OFR2 run on orthorhombic Cd1 O3 Sr2 [No. 71] finished: calculated bandgap energy = 1.97 eV